Calculated properties

Crystal  Symmetry  System  Theory  Remark  Result
short-circuited Rh(110)/ZrO2(001)/Rh(110) capacitor with a monoclinic (P21/c) film  -  8-cation-layer film on the polar-phase lattice, 2-fold axis a parallel to the polar phase's long axis, fcc Rh coherently strained to the film, sharp interfaces, monodomain  HSE06 band edges on the r2SCAN+rVV10 line-up  this method missed its lab check  electron barrier (mean of both interfaces) 1.77 eV; hole barrier (mean of both interfaces) 3.51 eV
nitrided SiO2 layer on (11-20)-oriented 4H-SiC  -  N atom (bonded to 1 C at 1.56 Å and 2 Si at 1.77 to 1.80 Å; bonded to the added C; 1.1 Å into the 4H-SiC from the interface) at C on Si's site (charge 0; 2.3 Å into the 4H-SiC from the interface) in a stack  HSE06 ΔSCF  atoms' shifts narrowly missed their lab check; one small model of the interface  core-level N 1s binding-energy shift (relative to the same atom without the defect) 0.38 eV
a-In–Ga–Zn–O with cation ratio In:Ga:Zn = 2:1:3  -  O atom (neighbours Zn at 1.91 Å (which has 4 O), In at 2.06 Å (5 O), In at 2.14 Å (4 O); 3.15 Å from the defect) at an O vacancy (charge 0; the missing O was bonded to 1 In and 3 Zn; nearest metals In at 1.4 Å, Zn at 1.9 Å, Zn at 2.0 Å, Zn at 2.2 Å and Zn at 3.2 Å)  LAK on r2SCAN geometries  such values missed their lab check; a learned potential made the glass  quadrupole coupling C_Q of ¹⁷O 4.53 MHz; field-gradient asymmetry η 0.41
polar Pca2₁ ZrO2 with cation-site fractions of 3.12% Zn and 3.12% Mo  -  0 GPa, one Zr30ZnMoO64 quasirandom supercell, spatially uniform +P to −P switching, cross-plane oxygen motion through Pbcm  DFT-PBEsol  the same calculation in r2SCAN+rVV10 missed its lab check; real films switch at far lower fields  intrinsic coercive field from the path's steepest slope (forward) 14.1 MV/cm; intrinsic coercive field from the path's steepest slope (backward) 13.9 MV/cm
pre-reaction complex of the gas-phase ligand exchange Sn(CH3)4 + AlCl3 → Sn(CH3)3Cl + Al(CH3)Cl2  -  singlet state  ωB97X-D3(BJ)  -  Al-C distance (bond that the reaction forms) 2.25 Å; Al-C Mayer bond order (bond that the reaction forms) 0.47
ordered AlSb0.75As0.25  P-43m  B atom occupying an Al lattice site (B_Al), alloy with ordered site occupancies  DD-RSH-CAM  -  only stable charge 0.00 e
zinc-blende InP  F-43m  Mg on In's site next to Si on In's site, charge 0, atom: Si with 4 P at 2.27 to 2.30 Å, part of the defect  r2SCAN ΔSCF  such values missed their lab check; one k-point can split like atoms by about 0.3 eV; the frozen core may make Si's shifts 10 to 20% too large  core-level Si 2p binding-energy shift (relative to Si on In's site at charge +1) -0.28 eV; initial-state part of the Si 2p shift (relative to Si on In's site at charge +1) -0.29 eV; final-state (screening) part of the Si 2p shift (relative to Si on In's site at charge +1) 0.01 eV
2H-AlN  -  Ca–Zn complex (Ca_Al–Zn_Al), q = 0, S = 1, approximate C1 symmetry  PBEsol on HSE06 geometries  -  net spin on all the Al atoms 0.03 electrons; net spin on all the Ca atoms 0.07 electrons; net spin on all the N atoms 1.84 electrons; net spin on all the Zn atoms 0.06 electrons
alpha-Al2O3  R-3c  Hf on Al's site next to Si on Al's site, in its lowest form at each charge  DD-r2SCAN  the pair may not be bound; its two charges lie on unlike sites or axes; not checked against measurements  transition level above valence band (+2/0) 6.73 eV; pressure coefficient of the transition level's height above the valence band (+2/0) 25 meV/GPa; pressure coefficient of the transition level's depth below the conduction band (+2/0) 26 meV/GPa
hydroxylated monoclinic HfO2(-111), with 2.3 terminal OH and 2.3 bridging OH per nm²  -  gain peak (mostly the umbrella of CH3 bonded to Al) in the infrared difference spectrum (after less before, reacting groups only, field normal to the surface, 20 cm-1 line width) of the step O-H* + AlMe3 → O-AlMe2* + CH4, 1.3 nm² cell  r2SCAN+rVV10  not checked against measurements; the product may have lower forms  infrared intensity gained (per cell, as that of one line of the same height) 17 km/mol
zinc-blende GaAs  F-43m  Mo on Ga's site, net spin 2 μB at charge +1 and 1 μB at charge 0  DFT-HSE06  the spin is unsure; such values missed their lab check  relaxation energy (charge +1, from the geometry of charge 0) 0.07 eV; Huang Rhys factor (charge +1, from the geometry of charge 0) 3.3; effective phonon energy (charge +1, along the +1/0 configuration coordinate) 20 meV; relaxation energy (charge 0, from the geometry of charge +1) 0.07 eV; Huang Rhys factor (charge 0, from the geometry of charge +1) 3.3; effective phonon energy (charge 0, along the +1/0 configuration coordinate) 20 meV
Ge(100)-(2×1) surface made up of H–Ge–Ge–OH dimers with all OH groups on one side of the row  -  band of the Hf-N stretch of N bonded to two C and Hf (mixed with the N-C stretch of CH2 bonded to C and N; the 2nd highest in wavenumber of 3 such; one mode per cell) at the reacting site after the step O-H* + Hf(NEtMe)4 → O-Hf(NEtMe)3* + HNEtMe, cell area 1.3 nm²  r2SCAN+rVV10  not checked against measurements; the product may have lower forms  infrared intensity (per cell, field normal to the surface) 0.0 km/mol
3C-SiC  F-43m  Be on Si's site, 3C polytype, charge 0, spin 1, about C2v symmetry, nucleus: C with 1 Be at 1.79 Å and 3 Si at 1.86 to 1.87 Å, 3.16 Å from the atom with the most spin, mean of 2 alike  DD-PBE0 on HSE06 geometries  -  isotropic ¹³C hyperfine coupling a 9.23 MHz; axial ¹³C hyperfine coupling b (A∥ = a + 2b) 5.02 MHz; net spin on the atom (in its Voronoi cell) 0.125 electrons
near-interface V_As plus O for Al2O3 on As-terminated GaAs(001)  -  depth 0.7 Å in the GaAs, upper As-terminated (001) face against Al2O3, interface 1  HISS  one site in one model; the defect moves or rebonds away from this site; includes a wider rearrangement of the stack; not checked against measurements  binding energy (positive if bound) relative to a free O atom (charge +1 before and after) 8.54 eV; binding energy (positive if bound) relative to a free O atom (charge 0 before and after) 7.64 eV; binding energy (positive if bound) relative to a free O atom (Fermi level at the VBM of GaAs) 8.54 eV
F-43m BAs with [Ge_B] = 2.3×10²¹ cm⁻³ (6.25% of B sites)  -  regularly spaced neutral dopants, constrained to the pristine r2SCAN cell, no SO coupling  HSE06 on r2SCAN geometries  not checked against measurements; the Fermi level is uncertain  Fermi level above the conduction band edge 0.453 eV
indium zinc oxide (amorphous, 5 In per 1 Zn)  -  In atom (bonded to 5 O and 1 H; to 6 O without the defect; 2.13 Å from the defect) at an O vacancy with one H 3.4 Å away (charge -1; as H on metal; the missing O was bonded to 3 In and 1 Zn; the metals nearest to the vacant site are In at 1.7 Å, In at 2.0 Å, In at 2.4 Å, In at 2.5 Å and Zn at 3.7 Å)  LAK on r2SCAN geometries  such values missed their lab check, which had only other elements; a learned potential made the glass; the structure isn't a minimum in HSE06; it may ionize in a larger cell; metals trap two of the electrons, and in HSE06 such forms are almost never as stable as charge +1  quadrupole coupling C_Q of ¹¹⁵In 249 MHz
ordered Hf0.5Zr0.5O2  Pc  Sr–vacancy complex (Sr_Hf–v_O), polar orthorhombic phase, Hf and Zr in alternate (001) planes, charge +1, spin 1/2, on the O site with 2 Hf and 1 Zr at a mean 2.11 Å, about C1 symmetry, nucleus: Sr with 7 O at 2.30 to 2.72 Å, part of the defect, 2.65 Å from the atom with the most spin  r2SCAN on HSE06 geometries  this charge is never the stable one; the isotropic part lacks core polarization  isotropic ⁸⁷Sr hyperfine coupling a -3.60 MHz; axial ⁸⁷Sr hyperfine coupling b (A∥ = a + 2b) -1.73 MHz
the gas-phase dissociation SeMe(NiPr2)⁺ → SeMe⁺ + NiPr2  -  -  ωB97M-V//ωB97X-D3(BJ)  not checked against measurements; the ion is at best metastable  dissociation energy at 0 K 3.76 eV
interstitial In near the a-HfO2/a-In3GaZn2O8 interface  -  position 0.7 Å into a-In3GaZn2O8 from interface 1, 5 O nearest neighbours at charge +3, 1 Hf + 3 O + 1 Zn nearest neighbours at charge +1  DFT-r2SCAN  one site in one model; a metastable level in HSE06; the glass itself may hold the carrier; the same calculation in HSE06 missed its lab check  transition level above valence band of amorphous In3GaZn2O8 (+2/+1) 1.02 eV
Pca2₁ HfO2:C (1.56% anion-site substitution, 1.56% of O sites vacant for charge compensation)  -  tetragonal-phase-mediated homogeneous ferroelectric switching, Hf32CO62 supercell, zero external stress  DFT (LDA)  the same calculation in r2SCAN+rVV10 missed its lab check; real films switch at far lower fields  intrinsic coercive field from the path's steepest slope (forward) 12.2 MV/cm; intrinsic coercive field from the path's steepest slope (backward) 12.4 MV/cm
a-In–Ga–Zn–O with cation ratio In:Ga:Zn = 2:3:1  -  O atom (bonded to 3 Ga; 3.62 Å from the defect) at an O vacancy holding one H (charge +1; as H on metal; the missing O was bonded to 1 In, 2 Ga and 1 Zn; nearest metals Ga at 2.0 Å, Zn at 2.1 Å, In at 2.3 Å, Ga at 2.4 Å and Ga at 3.4 Å)  DFT-r2SCAN  such values missed their lab check; a learned potential made the glass; includes a lasting rearrangement of the glass  quadrupole coupling C_Q of ¹⁷O 5.01 MHz; field-gradient asymmetry η 0.38
amorphous In-Ga oxide (In:Ga = 1:5)  -  O atom (of a hydroxyl; neighbours Ga at 2.19 Å (which has 6 O), In at 2.25 Å (5 O), In at 2.31 Å (6 O); H at 0.971 Å; 0.97 Å from the defect) at interstitial H (charge +1; as a hydroxyl; nearest metals Ga at 2.5 Å, In at 2.6 Å, Ga at 2.6 Å, In at 2.6 Å and Ga at 2.7 Å)  HSE06 on r2SCAN geometries  such values missed their lab check; a learned potential made the glass  quadrupole coupling C_Q of ¹⁷O -6.09 MHz; field-gradient asymmetry η 0.40
amorphous Hf2Si2O5N2  -  reaction Hf-O + HBr → Hf-Br + H-O of one molecule with one Hf-O bond, at one 2.24 Å bond picked for a low product, with the attacked Hf bonded to 6 O, and the leaving O to 1 Si and 2 Hf at angles of 98° and 142° to the bond  r2SCAN+rVV10  this method missed its lab check on reaction energies; a learned potential made the glass; other bonds change too; the search is unsure in glasses with a metal; the molecule splits at another bond first  reaction energy (from the free gas and the empty glass, negative if favourable) -1.25 eV
α-cristobalite SiO2(101) with a single-silanol density of 4.9 nm⁻²  -  reaction O-Al(iBu)2* + NH3 → O-Al(iBu)(NH2)* + isobutane (co-reactant's ligand exchange; following O-H* + Al(iBu)3 → O-Al(iBu)2* + isobutane; the grafted Al is bonded to one O and one OH of the surface), 1.63 nm² supercell  transition-state theory on RPBE//r2SCAN+rVV10  r2SCAN+rVV10 missed its lab check on barriers; a barrierless path may exist  log10 of the rate constant of crossing the barrier in s⁻¹ (from the adsorbed state, 400 °C) 6.7
the gas-phase protolysis MoHCp(CO)3 + HI → MoCpI(CO)3 + H2  -  -  PW6B95-D3(BJ) on a saddle from the learned potential OrbMol-v2  not checked against measurements; DFT didn't confirm this saddle  transition-state electronic energy relative to the separated reactants (singlet path) 109.4 kJ/mol
elementary step cyclo[CH2CH2CH2CH2CHCH]* → cyclo[CH2CH2CH2CHCHCH]* + H* on the Si/Ti-terminated Ti5Si3(0001) surface  -  -  rev-vdW-DF2  this method missed its lab check; the program warned about an electronic state  activation barrier from the adsorbed reactant 0.59 eV; energy of the transition state relative to the gas-phase reactant -1.30 eV
aqueous conversion of [VO(C3H3O4)(C3H4O4)(OH)]⁺ (distorted octahedral, singlet, ligand bound by 4 carboxyl O, protonated at carboxyl O ×3) to [VO(C3H3O4)(C3H4O4)(OH)(H2O)2]⁺ (octahedral, singlet, ligand bound by 2 carboxyl O, protonated at carboxyl O ×3)  -  balanced by liquid water; ligand, in any protonation state: malonate  LC-ωPBE-D3(BJ)/SMD//B3LYP-D4 with no outer waters  not checked against measurements  standard Gibbs energy change at 25 °C 16.1 kJ/mol
single-layer GaSe stacked on polar single-layer In2Te3 with the α-In2Se3 structure  -  2×2 on √3×√3 R30°, polar layer lattice-matched by strain and polarized toward GaSe, contact on its tetrahedral side  rev-vdW-DF2  not checked against measurements; sensitive to the choice of valence shells  interlayer binding energy 12.26 meV/Å²; interlayer spacing between the facing atomic planes 3.570 Å
reaction Hf(N(CH3)2)3(Cp)* → Hf(N(CH3)2)3* + (Cp)* on Si-terminated HfSi(210) (axes b < c < a)  -  -  harmonic transition-state theory on optB88-vdW//rev-vdW-DF2  the same calculation in rev-vdW-DF2 missed its lab check on barriers; DFT didn't follow the whole path  log10 of the forward rate constant in s⁻¹ (200 °C) 8.0; log10 of the forward rate constant in s⁻¹ (300 °C) 8.9; log10 of the forward rate constant in s⁻¹ (400 °C) 9.5; log10 of the backward rate constant in s⁻¹ (300 °C, per site at unit coverages) -4.4; log10 of the reaction probability per collision from the gas (300 °C) 0.0
clean Mo(110) surface  -  Cr atom (bonded to 6 C) of intact adsorbed Cr(CO)6, adsorbate coverage of 0.89 per nm²  r2SCAN ΔSCF on r2SCAN+rVV10 geometries  not checked against measurements; less sure for a transition metal in a compound  core-level Cr 2p3/2 binding-energy shift (relative to Cr bonded to 6 C in gaseous Cr(CO)6, after adding the adsorbate-free surface's work function) -2.71 eV; initial-state part of the Cr 2p3/2 shift (relative to Cr bonded to 6 C in gaseous Cr(CO)6, after adding the adsorbate-free surface's work function) -0.01 eV; final-state (screening) part of the Cr 2p3/2 shift (relative to Cr bonded to 6 C in gaseous Cr(CO)6, after adding the adsorbate-free surface's work function) -2.70 eV
MgZnSe2  P-4m2  interstitial Ru, an ordered alloy, with the pure elements as reservoirs  r2SCAN+rVV10 with HSE06 band edges  a lower state may be missing; not checked against measurements  formation energy with Fermi level in mid gap 3.25 eV; most stable charge with Fermi level in mid gap 1 e
the gas-phase oxidative addition Ir(hfac)(CO) + H2O → IrH(hfac)(OH)(CO)  -  hfac: hexafluoroacetylacetonate  ωB97M-V//ωB97X-D3(BJ)  this method missed its lab check on activation energies  activation enthalpy at 298 K (from separated reactants, singlet path) -47.8 kJ/mol